crystal & symmetry & case & functional & remark & result \\
\hline
A15 V3Pd & Pm-3n & - & DFT-r2SCAN & - & pressure dependence ∂ν$_i$/∂P of the highest-frequency vibration 2.5 cm-1/GPa; Grüneisen parameter of the highest-frequency mode 1.52; incompressibility 183 GPa \\
LaMg2Sb2 & P-3m1 & - & PBEsol + spin-orbit coupling & - & maximum phonon energy 31 meV \\
cubic HoNiBi & F$\bar{4}$3m & - & DFT-r2SCAN & signs depend on the cell's orientation & piezoelectric tensor component e$_{14}$ 0.20 C m⁻² \\
orthorhombic InSe & Pnnm & absolute temperature 600 K & r2SCAN+rVV10 & - & cutoff frequency for 50% of the phonon heat transport in 100 nm grains 39 cm⁻¹; cutoff frequency for 90% of the phonon heat transport in 100 nm grains 89 cm⁻¹ \\
rhombohedral Ba$_4$Ta$_2$WO$_{12}$ & R3m & - & DFT-r2SCAN & without LO-TO splitting & highest phonon wavenumber at q = 0 (without LO–TO splitting) 880 cm⁻¹ \\
monoclinic LaBi$_5$O$_9$ & Cm & - & r2SCAN + spin-orbit coupling & - & Seebeck coefficient at zero doping and T = 900 K -475 μV K⁻¹ \\
Zn3Sb2 & C2/m & electrons & r2SCAN + spin-orbit coupling & The undoped crystal's own electrons and holes change the coefficient by 10 μV/K or more up to 10¹⁹ per cm³ at 300 K, up to 10¹⁹ at 600 K and up to 10²⁰ at 900 K, and the second set's often at heavier doping and lower temperature too. Those values hang on the overlap, and on giving electrons and holes the same relaxation time. r2SCAN can close a real gap. HSE06 gives these bands no gap & peak relaxation-time-normalized power factor at 300 K 17 ×10¹⁰ W/(m K² s); peak relaxation-time-normalized power factor at 600 K 43 ×10¹⁰ W/(m K² s); peak relaxation-time-normalized power factor at 900 K 66 ×10¹⁰ W/(m K² s) \\
orthorhombic Ba$_3$Al$_2$Sn$_2$ & Immm & - & PBEsol + spin-orbit coupling & - & resistivity ρ at 300 K 89 uOhm cm \\
hexagonal Ba$_3$(BO$_3$)As & P6$_3$/mmc & - & DFT-r2SCAN & - & average on-site IFC (Ba) 79 N/m; average on-site IFC (B) 576 N/m; average on-site IFC (As) 53 N/m; average on-site IFC (O) 264 N/m \\
La2AgGaSe5 & Cmc21 & at 300 K & r2SCAN+rVV10 & - & κ$_L$,a 1.2 W m-1 K-1; phonon thermal conductivity along b 0.61 W m-1 K-1; lattice part of the thermal conductivity along c 0.73 W m-1 K-1 \\
tetragonal Ba$_2$ZrSe$_2$S$_2$ & I4/mmm & absolute temperature 300 K & r2SCAN+rVV10 & - & heat-carrier mean free path (median) 7.1 nm; median group speed of heat-conducting phonon modes 2.8 km s⁻¹; τ$_{median}$ of heat-conducting phonons 2.0 ps \\
orthorhombic Mo$_2$RhPt & Pmm2 & - & DFT-r2SCAN & - & T$_c$ (μ* = 0.10) 0.54 K; T$_c$ (μ* = 0.16) 0.00 K \\
monoclinic SrMnOSe & P2$_1$/m & - & DFT-r2SCAN & - & mean atomic volume 22 A^3/atom \\
ZnV3O8 & Iba2 & at 600 K & r2SCAN+U & - & cubic-to-harmonic force ratio in percent at classical thermal displacements 21; four-phonon percentage of the total scattering rate of heat-carrying phonons 24; coherences' conductivity κ$_C$ as a percentage of total lattice thermal conductivity 59 \\
BaLaMnSe4 & Cmcm & - & r2SCAN+rVV10 & has imaginary modes; may be too low, without LO-TO splitting & max. phonon frequency 290 cm⁻¹ \\
orthorhombic Ag$_3$SbS$_4$ & Pmn2$_1$ & - & DFT-r2SCAN & - & nearest-neighbour Sb–S distance 2.37 Å; nearest-neighbour Ag–S distance 2.53 Å \\